1. double perovskite Ba$_2$MnMoO$_6$ (110) surface, terminated by 2 O over Ba$_2$MnMoO$_2$: r2SCAN+U μ$_{loc}$ (topmost Mn atoms) 3.93 Bohr magnetons
2. CaAgP (space group P-62m), Er on Ca's site, in the growth that favours it most: r2SCAN with HSE06 band edges formation energy with the Fermi level at midgap 0.80 eV
3. CuHg$_2$GaS$_4$ (space group I$\bar{4}$, tetragonal), mercury-on-copper antisite defect (Hg$_{Cu}$): HSE ε(+/0) − E$_v$ 0.98 eV, donor ionization energy (+/0) 0.00 eV
4. Al2O3, Be migration by the interstitial mechanism, corundum, charge +2: CCSD(T) embedded in RPA+ (remark: this method missed its lab check) migration energy for three-dimensional diffusion 1.86 eV
5. zinc-blende MgSe (space group F$\bar{4}$3m, cubic), lithium substitutional on magnesium (Li$_{Mg}$): r2SCAN+rVV10 with HSE06 band edges (remark: further charges may be stable) zero-phonon energy for electron capture at a centre of charge 0 2.41 eV, reorganization energy for electron capture by the q = 0 defect 0.74 eV, mean phonon energy E$_{ph}$ for capture of an electron by the 0 charge state 28 meV, S (Huang–Rhys, lower bound) for e⁻ capture at q = 0 26.2, classical barrier for nonradiative electron capture in the 0 charge state 0.95 eV, PL band maximum ħω_max for radiative capture of a CBM electron in charge state 0 1.68 eV
6. YPdPt$_2$ (001) surface (space group P4/mmm, tetragonal), terminated by half a plane of Pt over YPd: r²SCAN electron work function 4.80 eV
7. Si$_{0.967}$W$_{0.033}$C (space group F$\bar{4}$3m, cubic), randomly substituted solid solution: r²SCAN volume 10.5 Å³ per atom
8. MoSe$_{1.943}$O$_{0.057}$ (space group R3m, rhombohedral), randomly substituted solid solution: r2SCAN+rVV10 mixing energy 10.5 meV atom⁻¹, symmetric Margules parameter W 0.568 eV per shared site, mass per unit volume 6.76 g cm⁻³, volume in excess of the Vegard's law prediction 0.8 %
9. AgCuO$_2$ (space group C2/m, monoclinic), fluorine substitutional on oxygen (F$_{O}$): r2SCAN with HSE06 band edges ε(+/0) − E$_v$ 0.49 eV, donor ionization energy (+/0) 0.40 eV
10. quadruple perovskite CaCu3Mn4O12 (space group Im-3), (310) surface, ending in 2 Cu (out of Cu2Mn2) over 3 O, from the bulk band edges: r²SCAN CBM depth below vacuum 4.51 eV
11. X1-Lu$_2$SiO$_5$, lutetium interstitial (Lu$_{i}$): r2SCAN with HSE06 band edges ε(3+/2+) − E$_v$ 4.07 eV, E$_c$ − ε(3+/2+) 2.28 eV, ε(2+/+) − E$_v$ 5.11 eV, E$_c$ − ε(2+/+) 1.24 eV, ε(+/0) − E$_v$ 5.57 eV, donor ionization energy (+/0) 0.78 eV
12. anti-post-perovskite V$_3$PN (130) surface, terminated by P over V: r²SCAN vertical relaxation of surface phosphorus (negative towards the centre of the slab) 0.09 Å
13. rock-salt ScAs (space group Fm-3m), (110) surface, ending in ScAs over ScAs: r²SCAN vertical relaxation of surface scandium (negative towards the centre of the slab) -0.22 Å, vertical relaxation of surface arsenic (negative towards the centre of the slab) 0.12 Å
14. MgSi$_2$B$_{12}$ (space group Pnma, orthorhombic), nitrogen substitutional on silicon (N$_{Si}$), 4c site (0.08, 0.25, 0.87): HSE ε(+/0) − E$_v$ 1.34 eV, donor ionization energy (+/0) 1.30 eV, acceptor ionization energy (0/-) 1.74 eV, E$_c$ − ε(0/-) 0.90 eV
15. orthorhombic Sc$_2$Mo$_3$O$_{12}$, oxygen monovacancy (V$_{O}$), Wyckoff position 8d at (0.24, 0.32, 0.49), chemical potential limit that minimizes the defect formation energy: r2SCAN with HSE06 band edges (remark: further charges may be stable) formation energy with the Fermi level at midgap 0.60 eV
16. LaAgOTe (space group P4/nmm, tetragonal), oxygen-on-tellurium antisite defect (O$_{Te}$): HSE ε(0/2-) − E$_v$ 0.91 eV, E$_c$ − ε(0/2-) 1.48 eV, ε(2-/3-) − E$_v$ 2.27 eV, E$_c$ − ε(2-/3-) 0.13 eV, ε(3-/4-) − E$_v$ 2.33 eV, E$_c$ − ε(3-/4-) 0.07 eV
17. Nd$_2$Te$_3$ (100) surface (space group Pnma, orthorhombic), terminated by Te over Nd and Te: r2SCAN+rVV10 (remark: 4f levels left out) scalar surface stress ½ Tr f (positive if tensile) 0.0 N/m
18. ZrO$_2$, arsenic hopping between interstitial positions, monoclinic, q=-1: r²SCAN (remark: this method missed its lab check) energy barrier for diffusion within the (1 0 0) plane 1.74 eV
19. Ag2GaAlSe4 (space group I-4), (101) surface, ending in Se over Al, from the bulk band edges: HSE ionization potential 6.28 eV
20. Bi3TaO7 (space group P-1), interstitial Bi: r2SCAN with HSE06 band edges (remark: further charges may be stable) zero-phonon line for hole capture in charge state +1 2.06 eV, Franck–Condon shift for hole capture at charge +1 0.92 eV, average phonon energy ⟨ħω⟩ for hole trapping at a defect of charge +1 35 meV, lower bound on the electron–phonon coupling strength (Huang–Rhys S) for hole capture at defect charge +1 26.4, ΔE$_b$ (classical, nonradiative hole capture, q = +1) 0.36 eV, luminescence band maximum for radiative capture of a hole by the defect with charge +1 1.15 eV
21. AgRuO3 (space group R-3), (01-12) surface, ending in O over Ru: r²SCAN vertical relaxation of surface oxygen (negative towards the centre of the slab) 0.58 Å
22. SrCaBr$_4$ (space group P2/m, monoclinic): r2SCAN+rVV10 volume 34.4 Å³ per atom
23. Zn$_2$Ge$_2$AsP$_3$ (space group C2, monoclinic), germanium-on-zinc antisite defect (Ge$_{Zn}$): HSE ε(2+/+) − E$_v$ 1.10 eV, E$_c$ − ε(2+/+) 0.69 eV, ε(+/0) − E$_v$ 1.22 eV, donor ionization energy (+/0) 0.57 eV, ε(0/2-) − E$_v$ 1.76 eV, E$_c$ − ε(0/2-) 0.03 eV
24. Ag2MgSiTe4 (space group #121), Mg_Si defect, under the most favorable growth conditions for the defect: r2SCAN+rVV10 with HSE06 band edges defect formation energy ΔH$_D$,q (q = 0, E$_F$ = E$_V$) 1.66 eV, defect formation energy ΔH$_D$,q (q = -1, E$_F$ = E$_V$) 1.84 eV, defect formation energy ΔH$_D$,q (q = -2, E$_F$ = E$_V$) 2.35 eV